Computed values

Q: What does scalar-relativistic r2SCAN give for an isolated pair of neutral N and Ti atoms (lowest electronic state found, the interaction energy over the bare nuclei's repulsion) (remark: not checked against measurements)?
A: The V(r)/[Z₁Z₂e²/(4πε₀r)] at a separation of 0.35 Å is 0.152, the V(r)/[Z₁Z₂e²/(4πε₀r)] at a separation of 0.4 Å is 0.126, the V(r)/[Z₁Z₂e²/(4πε₀r)] at a separation of 0.45 Å is 0.105, the V(r)/[Z₁Z₂e²/(4πε₀r)] at a separation of 0.5 Å is 0.0873 and the V(r)/[Z₁Z₂e²/(4πε₀r)] at a separation of 0.6 Å is 0.0571.

Q: What does scalar-relativistic r2SCAN give for a free pair of neutral chlorine and strontium atoms (lowest electronic state found, the interaction energy over the bare nuclei's repulsion) (remark: not checked against measurements)?
A: The V(r)/[Z₁Z₂e²/(4πε₀r)] at a separation of 1.1 Å is 0.0102, the V(r)/[Z₁Z₂e²/(4πε₀r)] at a separation of 1.2 Å is 0.00755, the V(r)/[Z₁Z₂e²/(4πε₀r)] at a separation of 1.3 Å is 0.00562, the V(r)/[Z₁Z₂e²/(4πε₀r)] at a separation of 1.4 Å is 0.00414, the V(r)/[Z₁Z₂e²/(4πε₀r)] at a separation of 1.5 Å is 0.00291 and the V(r)/[Z₁Z₂e²/(4πε₀r)] at a separation of 1.6 Å is 0.00193.

Q: What does scalar-relativistic r2SCAN give for a free pair of neutral aluminum and nickel atoms (lowest electronic state found, the interaction energy over the bare nuclei's repulsion) (remark: not checked against measurements)?
A: The V(r)/[Z₁Z₂e²/(4πε₀r)] at a separation of 1.1 Å is 0.00647, the V(r)/[Z₁Z₂e²/(4πε₀r)] at a separation of 1.2 Å is 0.00424, the V(r)/[Z₁Z₂e²/(4πε₀r)] at a separation of 1.3 Å is 0.00271, the V(r)/[Z₁Z₂e²/(4πε₀r)] at a separation of 1.4 Å is 0.00162, the V(r)/[Z₁Z₂e²/(4πε₀r)] at a separation of 1.5 Å is 0.000831 and the V(r)/[Z₁Z₂e²/(4πε₀r)] at a separation of 1.6 Å is 0.000253.

Q: What does scalar-relativistic r2SCAN give for a free pair of neutral calcium and lanthanum atoms (lowest electronic state found, the interaction energy over the bare nuclei's repulsion) (remark: not checked against measurements; r2SCAN's free La atom has a configuration that isn't the lowest in CCSD(T))?
A: The V(r)/[Z₁Z₂e²/(4πε₀r)] at a separation of 2.8 Å is -0.000107.

Task: estimate the scalar-relativistic r2SCAN result for a free pair of neutral indium and gold atoms (lowest electronic state found, the interaction energy over the bare nuclei's repulsion) (remark: not checked against measurements).
Answer: V(r)/[Z₁Z₂e²/(4πε₀r)] at a separation of 0.9 Å 0.00803, V(r)/[Z₁Z₂e²/(4πε₀r)] at a separation of 1 Å 0.00568, V(r)/[Z₁Z₂e²/(4πε₀r)] at a separation of 1.1 Å 0.00403, V(r)/[Z₁Z₂e²/(4πε₀r)] at a separation of 1.2 Å 0.00287, V(r)/[Z₁Z₂e²/(4πε₀r)] at a separation of 1.3 Å 0.00203 and V(r)/[Z₁Z₂e²/(4πε₀r)] at a separation of 1.4 Å 0.00141

Q: What does scalar-relativistic r2SCAN give for a free pair of neutral sulfur and nickel atoms (lowest electronic state found, the interaction energy over the bare nuclei's repulsion) (remark: not checked against measurements)?
A: The V(r)/[Z₁Z₂e²/(4πε₀r)] at a separation of 1.8 Å is -0.00104.

Task: estimate the scalar-relativistic r2SCAN result for a free pair of neutral lithium and bromine atoms (lowest electronic state found, the interaction energy over the bare nuclei's repulsion) (remark: not checked against measurements).
Answer: V(r)/[Z₁Z₂e²/(4πε₀r)] at a separation of 0.35 Å 0.148, V(r)/[Z₁Z₂e²/(4πε₀r)] at a separation of 0.4 Å 0.124, V(r)/[Z₁Z₂e²/(4πε₀r)] at a separation of 0.45 Å 0.104, V(r)/[Z₁Z₂e²/(4πε₀r)] at a separation of 0.5 Å 0.0868, V(r)/[Z₁Z₂e²/(4πε₀r)] at a separation of 0.6 Å 0.0598 and V(r)/[Z₁Z₂e²/(4πε₀r)] at a separation of 0.7 Å 0.0423

Q: What does scalar-relativistic r2SCAN give for a free pair of neutral gallium and krypton atoms (lowest electronic state found, the interaction energy over the bare nuclei's repulsion) (remark: not checked against measurements)?
A: The V(r)/[Z₁Z₂e²/(4πε₀r)] at a separation of 0.6 Å is 0.0379, the V(r)/[Z₁Z₂e²/(4πε₀r)] at a separation of 0.7 Å is 0.0248, the V(r)/[Z₁Z₂e²/(4πε₀r)] at a separation of 0.8 Å is 0.0164, the V(r)/[Z₁Z₂e²/(4πε₀r)] at a separation of 0.9 Å is 0.0113, the V(r)/[Z₁Z₂e²/(4πε₀r)] at a separation of 1 Å is 0.00803 and the V(r)/[Z₁Z₂e²/(4πε₀r)] at a separation of 1.1 Å is 0.00586.

Q: What does scalar-relativistic r2SCAN give for a free pair of neutral sulfur and iridium atoms (lowest electronic state found, the interaction energy over the bare nuclei's repulsion) (remark: not checked against measurements; lacks spin-orbit coupling, which matters here)?
A: The V(r)/[Z₁Z₂e²/(4πε₀r)] at a separation of 1 Å is 0.00698, the V(r)/[Z₁Z₂e²/(4πε₀r)] at a separation of 1.1 Å is 0.00467, the V(r)/[Z₁Z₂e²/(4πε₀r)] at a separation of 1.2 Å is 0.00302, the V(r)/[Z₁Z₂e²/(4πε₀r)] at a separation of 1.3 Å is 0.00187, the V(r)/[Z₁Z₂e²/(4πε₀r)] at a separation of 1.4 Å is 0.00105 and the V(r)/[Z₁Z₂e²/(4πε₀r)] at a separation of 1.5 Å is 0.000477.

Q: What does scalar-relativistic r2SCAN give for a free pair of neutral silicon and chlorine atoms (lowest electronic state found, the interaction energy over the bare nuclei's repulsion) (remark: not checked against measurements)?
A: The V(r)/[Z₁Z₂e²/(4πε₀r)] at a separation of 0.4 Å is 0.134, the V(r)/[Z₁Z₂e²/(4πε₀r)] at a separation of 0.45 Å is 0.110, the V(r)/[Z₁Z₂e²/(4πε₀r)] at a separation of 0.5 Å is 0.0900, the V(r)/[Z₁Z₂e²/(4πε₀r)] at a separation of 0.6 Å is 0.0627, the V(r)/[Z₁Z₂e²/(4πε₀r)] at a separation of 0.7 Å is 0.0458 and the V(r)/[Z₁Z₂e²/(4πε₀r)] at a separation of 0.8 Å is 0.0348.

Q: What does scalar-relativistic r2SCAN give for an isolated pair of neutral Zn and Bi atoms (lowest electronic state found, the interaction energy over the bare nuclei's repulsion) (remark: not checked against measurements)?
A: The V(r)/[Z₁Z₂e²/(4πε₀r)] at a separation of 0.35 Å is 0.0847, the V(r)/[Z₁Z₂e²/(4πε₀r)] at a separation of 0.4 Å is 0.0667, the V(r)/[Z₁Z₂e²/(4πε₀r)] at a separation of 0.45 Å is 0.0532, the V(r)/[Z₁Z₂e²/(4πε₀r)] at a separation of 0.5 Å is 0.0423, the V(r)/[Z₁Z₂e²/(4πε₀r)] at a separation of 0.6 Å is 0.0268 and the V(r)/[Z₁Z₂e²/(4πε₀r)] at a separation of 0.7 Å is 0.0177.

Task: estimate the scalar-relativistic r2SCAN result for a free pair of neutral hydrogen and nitrogen atoms (lowest electronic state found, the interaction energy over the bare nuclei's repulsion) (remark: not checked against measurements).
Answer: V(r)/[Z₁Z₂e²/(4πε₀r)] at a separation of 0.25 Å 0.348, V(r)/[Z₁Z₂e²/(4πε₀r)] at a separation of 0.3 Å 0.282, V(r)/[Z₁Z₂e²/(4πε₀r)] at a separation of 0.35 Å 0.224, V(r)/[Z₁Z₂e²/(4πε₀r)] at a separation of 0.4 Å 0.174, V(r)/[Z₁Z₂e²/(4πε₀r)] at a separation of 0.45 Å 0.133 and V(r)/[Z₁Z₂e²/(4πε₀r)] at a separation of 0.5 Å 0.0975

Task: estimate the scalar-relativistic r2SCAN result for a free pair of neutral molybdenum and lanthanum atoms (lowest electronic state found, the interaction energy over the bare nuclei's repulsion) (remark: not checked against measurements).
Answer: V(r)/[Z₁Z₂e²/(4πε₀r)] at a separation of 0.8 Å 0.0148, V(r)/[Z₁Z₂e²/(4πε₀r)] at a separation of 0.9 Å 0.0105 and V(r)/[Z₁Z₂e²/(4πε₀r)] at a separation of 1 Å 0.00747

Q: What does scalar-relativistic r2SCAN give for a system of two uncharged Ag atoms in free space (lowest electronic state found, the interaction energy over the bare nuclei's repulsion) (remark: not checked against measurements)?
A: The V(r)/[Z₁Z₂e²/(4πε₀r)] at a separation of 2.4 Å is -0.000125.

Task: estimate the scalar-relativistic r2SCAN result for an isolated pair of neutral Si and Zr atoms (lowest electronic state found, the interaction energy over the bare nuclei's repulsion) (remark: not checked against measurements).
Answer: V(r)/[Z₁Z₂e²/(4πε₀r)] at a separation of 0.2 Å 0.257, V(r)/[Z₁Z₂e²/(4πε₀r)] at a separation of 0.25 Å 0.197, V(r)/[Z₁Z₂e²/(4πε₀r)] at a separation of 0.3 Å 0.154, V(r)/[Z₁Z₂e²/(4πε₀r)] at a separation of 0.35 Å 0.124, V(r)/[Z₁Z₂e²/(4πε₀r)] at a separation of 0.4 Å 0.102 and V(r)/[Z₁Z₂e²/(4πε₀r)] at a separation of 0.45 Å 0.0845

Task: estimate the scalar-relativistic r2SCAN result for a free pair of neutral carbon and iodine atoms (lowest electronic state found, the interaction energy over the bare nuclei's repulsion) (remark: not checked against measurements).
Answer: V(r)/[Z₁Z₂e²/(4πε₀r)] at a separation of 0.2 Å 0.264, V(r)/[Z₁Z₂e²/(4πε₀r)] at a separation of 0.25 Å 0.205, V(r)/[Z₁Z₂e²/(4πε₀r)] at a separation of 0.3 Å 0.162, V(r)/[Z₁Z₂e²/(4πε₀r)] at a separation of 0.35 Å 0.132, V(r)/[Z₁Z₂e²/(4πε₀r)] at a separation of 0.4 Å 0.109 and V(r)/[Z₁Z₂e²/(4πε₀r)] at a separation of 0.45 Å 0.0910

Task: estimate the scalar-relativistic r2SCAN result for a free pair of neutral scandium and lead atoms (lowest electronic state found, the interaction energy over the bare nuclei's repulsion) (remark: not checked against measurements).
Answer: V(r)/[Z₁Z₂e²/(4πε₀r)] at a separation of 0.7 Å 0.0215, V(r)/[Z₁Z₂e²/(4πε₀r)] at a separation of 0.8 Å 0.0149 and V(r)/[Z₁Z₂e²/(4πε₀r)] at a separation of 0.9 Å 0.0106

Q: What does scalar-relativistic r2SCAN give for a free pair of neutral sulfur and iodine atoms (lowest electronic state found, the interaction energy over the bare nuclei's repulsion) (remark: not checked against measurements)?
A: The V(r)/[Z₁Z₂e²/(4πε₀r)] at a separation of 2 Å is -0.000220 and the V(r)/[Z₁Z₂e²/(4πε₀r)] at a separation of 2.2 Å is -0.000444.

Q: What does scalar-relativistic r2SCAN give for a free pair of neutral iron and hafnium atoms (lowest electronic state found, the interaction energy over the bare nuclei's repulsion) (remark: not checked against measurements)?
A: The V(r)/[Z₁Z₂e²/(4πε₀r)] at a separation of 0.7 Å is 0.0172, the V(r)/[Z₁Z₂e²/(4πε₀r)] at a separation of 0.8 Å is 0.0108 and the V(r)/[Z₁Z₂e²/(4πε₀r)] at a separation of 0.9 Å is 0.00683.

Task: estimate the scalar-relativistic r2SCAN result for a free pair of neutral oxygen and gold atoms (lowest electronic state found, the interaction energy over the bare nuclei's repulsion) (remark: not checked against measurements).
Answer: V(r)/[Z₁Z₂e²/(4πε₀r)] at a separation of 1.1 Å 0.00420, V(r)/[Z₁Z₂e²/(4πε₀r)] at a separation of 1.2 Å 0.00250, V(r)/[Z₁Z₂e²/(4πε₀r)] at a separation of 1.3 Å 0.00133, V(r)/[Z₁Z₂e²/(4πε₀r)] at a separation of 1.4 Å 0.000553, V(r)/[Z₁Z₂e²/(4πε₀r)] at a separation of 1.5 Å 5.3e-05 and V(r)/[Z₁Z₂e²/(4πε₀r)] at a separation of 1.6 Å -0.000253

Task: estimate the scalar-relativistic r2SCAN result for a system of two uncharged O atoms in free space (lowest electronic state found, the interaction energy over the bare nuclei's repulsion) (remark: not checked against measurements).
Answer: V(r)/[Z₁Z₂e²/(4πε₀r)] at a separation of 0.8 Å 0.0120, V(r)/[Z₁Z₂e²/(4πε₀r)] at a separation of 0.9 Å 0.00247, V(r)/[Z₁Z₂e²/(4πε₀r)] at a separation of 1 Å -0.00310 and V(r)/[Z₁Z₂e²/(4πε₀r)] at a separation of 1.1 Å -0.00606

Q: What does scalar-relativistic r2SCAN give for a free pair of neutral tungsten and osmium atoms (lowest electronic state found, the interaction energy over the bare nuclei's repulsion) (remark: not checked against measurements; lacks spin-orbit coupling, which matters here)?
A: The V(r)/[Z₁Z₂e²/(4πε₀r)] at a separation of 1.1 Å is 0.00223, the V(r)/[Z₁Z₂e²/(4πε₀r)] at a separation of 1.2 Å is 0.00144, the V(r)/[Z₁Z₂e²/(4πε₀r)] at a separation of 1.3 Å is 0.000908, the V(r)/[Z₁Z₂e²/(4πε₀r)] at a separation of 1.4 Å is 0.000540, the V(r)/[Z₁Z₂e²/(4πε₀r)] at a separation of 1.5 Å is 0.000291 and the V(r)/[Z₁Z₂e²/(4πε₀r)] at a separation of 1.6 Å is 0.000126.

Task: estimate the scalar-relativistic r2SCAN result for a free pair of neutral phosphorus and silver atoms (lowest electronic state found, the interaction energy over the bare nuclei's repulsion) (remark: not checked against measurements).
Answer: V(r)/[Z₁Z₂e²/(4πε₀r)] at a separation of 0.25 Å 0.188, V(r)/[Z₁Z₂e²/(4πε₀r)] at a separation of 0.3 Å 0.149, V(r)/[Z₁Z₂e²/(4πε₀r)] at a separation of 0.35 Å 0.121, V(r)/[Z₁Z₂e²/(4πε₀r)] at a separation of 0.4 Å 0.0972, V(r)/[Z₁Z₂e²/(4πε₀r)] at a separation of 0.45 Å 0.0783 and V(r)/[Z₁Z₂e²/(4πε₀r)] at a separation of 0.5 Å 0.0640

Q: What does scalar-relativistic r2SCAN give for a free pair of neutral barium and lanthanum atoms (lowest electronic state found, the interaction energy over the bare nuclei's repulsion) (remark: not checked against measurements; r2SCAN's free La atom has a configuration that isn't the lowest in CCSD(T))?
A: The V(r)/[Z₁Z₂e²/(4πε₀r)] at a separation of 2 Å is 0.000375, the V(r)/[Z₁Z₂e²/(4πε₀r)] at a separation of 2.2 Å is 0.000151, the V(r)/[Z₁Z₂e²/(4πε₀r)] at a separation of 2.4 Å is 3.34e-05, the V(r)/[Z₁Z₂e²/(4πε₀r)] at a separation of 2.6 Å is -2.59e-05 and the V(r)/[Z₁Z₂e²/(4πε₀r)] at a separation of 2.8 Å is -6.33e-05.